Calculated properties

r2SCAN, against HSE06's band edges gives a Mg interstitial defect in X2-O5SiY2 a defect's donor level, below the conduction-band bottom of 0.99 eV and a defect's deepest level, from the nearer band edge of 1.04 eV. a hydrogen-like model (on r2SCAN+rVV10's band mass) predicts that a Cu interstitial defect in magnesium mercury selenide (MgHg4Se5) (space group I-4m2, No. 119) (remark: a hydrogen-like estimate) has a defect's donor level, below the conduction-band bottom of 0.00 eV and a defect's deepest level, from the nearer band edge of 0.00 eV.